DFT results

| crystal | system | functional | remark | result |
|---|---|---|---|---|
| bare TiN(100) | reaction CoCp2 → C10H9Co* + H* (by C-H scission, with the H going to the surface's N; CoCp2 = bis(cyclopentadienyl)cobalt), 1.16 nm² cell | optB88-vdW//r2SCAN+rVV10 | r2SCAN+rVV10 missed its lab check on barriers | barrier height measured from the adsorbed state 1.20 eV; transition-state energy relative to the separated reactants 0.27 eV |
| amorphous TiO2 with 4.1 OH per nm², carrying the product of O-H* + Ru(chd)(CO)3 → O-Ru(CO)3(chd·H)* | reaction Ru(CO)3(chd·H)* + H2 → RuH(CO)3(chd·H)* + H* (with that H on an atom that held the fragment), 1.46 nm² cell | rev-vdW-DF2//r2SCAN+rVV10 | not checked against measurements; one patch of a glass that a learned potential made; the saddle may be that of another motion | barrier height measured from the adsorbed state 1.14 eV; transition-state energy relative to the separated reactants 1.04 eV |
| amorphous Al2O3 with 7.2 OH/nm² | reaction C8H11O2Si* + H* → C6H6 + C2H6O2Si* at a full inhibitor layer of trimethoxy(phenyl)silane (bound by SiPh(OMe)3 + H* → SiC8H11O2* + CH4O; 1.8 per nm²), 1.11 nm² cell | ωB97M-V//r2SCAN+rVV10 | r2SCAN+rVV10 missed its lab check on layers' densities and losses; one patch of a glass that a learned potential made; the slab has a lower form | activation energy barrier 1.44 eV; ΔEr (gaseous product desorbed) 1.38 eV |
| amorphous HfO2 with 6.7 OH/nm² | reaction O-H* + Mo(PhEt)2 → O-Mo(PhEt)(PhEt·H)* (Mo(PhEt)2 = bis(ethylbenzene)molybdenum), 1.19 nm² cell | ωB97M-V//r2SCAN+rVV10 | r2SCAN+rVV10 missed its lab check on barriers; a lower path may exist; crowded by its periodic images; one patch of a glass that a learned potential made | barrier height measured from the adsorbed state 2.08 eV; transition-state energy relative to the separated reactants 0.54 eV |
| clean distorted cubic-phase TaN(100) | reaction SiMe3(NMe2) → C5H14NSi* + H* (by C-H scission, on the surface's metal atoms; SiMe3(NMe2) = (dimethylamino)trimethylsilane), 1.54 nm² cell | rev-vdW-DF2//r2SCAN+rVV10 | r2SCAN+rVV10 missed its lab check on barriers; a structure isn't fully relaxed; its electronic state is in doubt; the ideal slab's distortion is peculiar to this cell | barrier height measured from the adsorbed state 0.73 eV; transition-state energy relative to the separated reactants -0.38 eV |
| clean W(110) | reaction CH3S* + H2O → MeSH + OH* at a full inhibitor layer of methanethiol (bound by MeSH → CH3S* + ½ H2; 8.1 per nm²), 1.48 nm² cell | RPBE//r2SCAN+rVV10 | r2SCAN+rVV10 missed its lab check on layers' densities and losses; a higher saddle may lie on the way; other bonds change too | barrier height measured from the adsorbed state 1.92 eV; transition-state energy relative to the separated reactants 2.05 eV |
| a-WO3 with 4.1 OH/nm² (W native oxide model) | reaction C4H10O3P* + H* → C4H10 + HO3P* at a full inhibitor layer of butylphosphonic acid (bound by BuPO3H2 + OH* → PC4H10O3* + H2O; 1.4 per nm²), 1.46 nm² cell | HSE06-D3(BJ)//r2SCAN+rVV10 | r2SCAN+rVV10 missed its lab check on layers' densities and losses; a lower path may exist; one patch of a glass that a learned potential made | activation energy barrier 2.75 eV |
| alpha-cristobalite SiO2(101) with a surface Cl concentration of 4.9 atoms nm⁻² | reaction Cl* + Hf(MeCp)2Me(OMe) → Me* + Hf(MeCp)2Cl(OMe) (Hf(MeCp)2Me(OMe) = methoxo(methyl)bis(methylcyclopentadienyl)hafnium), 1.63 nm² cell | ωB97M-V//r2SCAN+rVV10 | r2SCAN+rVV10 missed its lab check on barriers; a higher saddle may lie on the way | barrier height measured from the adsorbed state 1.13 eV; transition-state energy relative to the separated reactants 0.38 eV |
| (2×1)-reconstructed Si0.5Ge0.5(100) with each dimer atom capped by one H | reaction Si-H* + Ru(EtCp)2 → Si-Ru(EtCp)* + EtCpH (Ru(EtCp)2 = bis(ethylcyclopentadienyl)ruthenium), 1.22 nm² cell | optB88-vdW//r2SCAN+rVV10 | r2SCAN+rVV10 missed its lab check on barriers; a lower path may exist; one random arrangement of the alloy | barrier height measured from the adsorbed state 1.57 eV; transition-state energy relative to the separated reactants 0.72 eV |
| bare Pt(111) | reaction C6H9* + H2 → hexyne + H* at a full inhibitor layer of 3-hexyne (bound by hexyne → C6H9* + ½ H2; 3.0 per nm²), 1.67 nm² cell | r2SCAN+rVV10 | this method missed its lab check on layers' densities and losses | barrier height measured from the adsorbed state 0.55 eV; transition-state energy relative to the separated reactants 0.49 eV; largest barrier from any local minimum along the path 0.82 eV; adsorbed-product state energy with respect to the isolated reactants -0.84 eV; ΔEr for non-interacting reactants going to non-interacting products 1.59 eV; desorption energy E_des of the gas-phase product 2.43 eV |
| amorphous MoO3 with 4.1 OH per nm² (a model of molybdenum's native oxide), carrying the product of Ru(PhEt)(Et-chd) → Ru(PhEt)* + Et-chd | reaction Ru(PhEt)* + H2 → RuH(PhEt)* + H* (with that H on an atom that held the fragment), 1.46 nm² cell | optB88-vdW//r2SCAN+rVV10 | not checked against measurements; a lower path may exist; a structure isn't fully relaxed; from a constrained structure, not a true saddle; includes a rearrangement of the surface; its electronic state is in doubt; one patch of a glass that a learned potential made; the precursor's own reaction is doubtful | barrier height measured from the adsorbed state 1.10 eV |
| β-Si3N4(0001) with 6.0 OH and 6.0 NH per nm² | reaction N-H* + Ru(C6H6)(chd) → N-Ru(chd)(C6H6·H)* (Ru(C6H6)(chd) = (benzene)(1,3-cyclohexadiene)ruthenium), 1.50 nm² cell | rev-vdW-DF2//r2SCAN+rVV10 | r2SCAN+rVV10 missed its lab check on barriers; a lower path may exist; a structure isn't fully relaxed; other bonds change too; the saddle may be that of another motion; the slab has a lower form | barrier height measured from the adsorbed state 3.34 eV; transition-state energy relative to the separated reactants 2.72 eV |
| pristine NiAl(110) | reaction HfCp(NMe2)3 → Hf(C5H5)(NMe2)2* + NMe2* (HfCp(NMe2)3 = (cyclopentadienyl)tris(dimethylamido)hafnium), 0.92 nm² cell | RPBE//r2SCAN+rVV10 | r2SCAN+rVV10 missed its lab check on barriers; crowded by its periodic images; the saddle may be that of another motion | barrier height measured from the adsorbed state 0.63 eV; transition-state energy relative to the separated reactants 2.01 eV |
| bare Cu(111) | reaction Mn(EtCp)2 → Mn(EtCp)* + EtCp* (Mn(EtCp)2 = bis(ethylcyclopentadienyl)manganese), 0.88 nm² cell | RPBE//r2SCAN+rVV10 | r2SCAN+rVV10 missed its lab check on barriers; crowded by its periodic images; includes a change of spin, on which the methods differ by about 1 eV | barrier height measured from the adsorbed state 1.78 eV |
| pristine TiC(100) | reaction RuO4 → RuO2* + O* + O*, 1.21 nm² cell | RPBE//r2SCAN+rVV10 | r2SCAN+rVV10 missed its lab check on barriers; a structure isn't fully relaxed; its electronic state is in doubt; the path was followed in a higher electronic state | barrier height measured from the adsorbed state 1.06 eV; transition-state energy relative to the separated reactants -1.02 eV; largest barrier from any local minimum along the path 1.41 eV |
| disordered RuO2 layer on Ru(0001), with 3.8 OH per nm² (a model of ruthenium's native oxide), carrying the product of O-H* + Mo(NMe2)4 → O-Mo(NMe2)3* + HNMe2 | reaction Mo(NMe2)3* + H2 → MoH(NMe2)2* + HNMe2, 1.57 nm² cell | optB88-vdW//r2SCAN+rVV10 | not checked against measurements; its electronic state is in doubt; one patch of a glass that a learned potential made; the precursor's own reaction is doubtful | barrier height measured from the adsorbed state 2.17 eV; transition-state energy relative to the separated reactants 1.94 eV; adsorbed-product state energy with respect to the isolated reactants 0.25 eV; ΔEr for non-interacting reactants going to non-interacting products 1.21 eV; desorption energy E_des of the gas-phase product 0.96 eV |